Be2AcLiH8 [P-3, #147] by r²SCAN => gap slope with pressure -17.7 meV/GPa, calculated gap slope with log volume 0.41 eV, calculated least direct gap slope with log volume 0.08 eV, hydrostatic bulk modulus 23.1 GPa
Li2MnN2 [P-3m1] by r²SCAN => electron mass (in the ab plane) 1.2 m_e, electron mass (along c) 6.2 m_e